* monoclinic HfO2 [P21/c], Na on Hf's site, net spin 1 μB at charge 0 and 0 μB at charge -1, in a metastable form at charge -1: DFT-HSE06 (remark: such energies were too low in their lab check) vertical emission energy for radiative electron capture at charge state 0 2.41 eV, vertical photoionisation energy for electron release from charge state -1 5.59 eV